Calculated properties

Ge3Sc6Sb6As2Te19 (Cm, No. 8), near configuration by rVV10 -> defect–defect interaction energy (negative if attractive) -0.982 eV
CeO2 (I41/amd), (100) surface, 4.2 Å film by MACE-MPA-0 (machine-learned potential) -> surface energy σ 0.56 J m-2; vs expt.: CeO2 (Fm-3m): mean surface energy 0.86 J/m² (surface enthalpy, hydrated surface, averaged over facets, calorimetry on nanoparticles)